Calculated properties

NaBa3Ru2O9 (P63/mmc) | r²SCAN | largest sphere-integrated spin magnetisation: 1.17 Bohr magnetons | energy of the most stable non-altermagnetic spin configuration with respect to the most stable altermagnetic one: -52 meV per magnetic atom
BaGd2PtO5 (P4/mbm) | r²SCAN | largest sphere-integrated spin magnetisation: 6.84 Bohr magnetons | average spin splitting in the highest 1 eV of occupied states: 0.015 eV | avg. spin splitting (CBM to CBM + 1 eV): 0.013 eV | energy of the most stable non-altermagnetic spin configuration with respect to the most stable altermagnetic one: -0.1 meV per magnetic atom